Simulation summary

Compound, Case, Method, Remark, Result
AlHCl* → AlCl* + H* step on the Al-terminated γ-TiAl(110) slab, -, harmonic transition-state theory on rev-vdW-DF2, this method missed its lab check on barriers; no saddle was found on the path, "log10 of the forward rate constant in s⁻¹ (200 °C) 13.0; log10 of the forward rate constant in s⁻¹ (300 °C) 13.1; log10 of the forward rate constant in s⁻¹ (400 °C) 13.1; log10 of the backward rate constant in s⁻¹ (300 °C, per site at unit coverages) 8.3"
polar o-phase (Pca21) HfO2 (100) film with 6 layers of metal ions and vacuum on both sides, "c as the polar axis, 2 surface oxygen exchanged one-for-one for NH on each side per 25 Å² cell", PBEsol on r2SCAN+rVV10 geometries, not checked against measurements, "surface energy (mean of both faces, relative to the crystal and free NH3 and H2O at 0 K) 2.8 J/m2; energy relative to the bulk monoclinic (P21/c) phase and free NH3 and H2O at 0 K 806.8 meV per cation; energy of the crystal that it was cut from relative to the bulk monoclinic (P21/c) phase 60.0 meV per cation; energy change from the bare film (per O replaced by NH, taking up NH3 and giving off H2O, negative if favorable) 0.953 eV"
first intermediate in the aqueous cleavage of the Si-Ge bond of SiH(GeH3)F-GeH3 (a cluster model of SiGe) by F⁻, "3 further explicit waters, etchant at 1 mol/L, associative path; at this point: adduct", B3LYP-D4/C-PCM, -, Si-Ge distance (bond to the leaving group) 2.396 Å
Gd-doped antipolar orthorhombic Pbca ZrO2 with 6.25% Gd on the cation sites and 1.56% charge-compensating O vacancies on the O sites, "on a (001) polar-phase template at +1% epitaxial strain, in its own energetically favored orientation, one Zr30Gd2O63 quasirandom configuration", r2SCAN+rVV10, -, effective coordination number of Gd 6.4; mean bond length of Gd 2.299 Å; effective coordination number of Zr 6.7; mean bond length of Zr 2.153 Å; effective coordination number of O 3.4; mean bond length of O 2.156 Å